NdBeSi (P63/mmc), (0001) surface / r2SCAN meta-GGA / surface energy γ 1.71 J/m2
rhombohedral Na2CoIrS4 (0001) surface (R-3m), without spin polarization / r2SCAN+rVV10 / surface energy γ 0.83 J/m2
trigonal KBaSrPt (0001) surface (P3m1) / r2SCAN+rVV10 / surface energy γ 0.22 J/m2
La2Th5Si12 (P6/mmm), (0001) surface / r2SCAN+rVV10 / surface energy γ 0.56 J/m2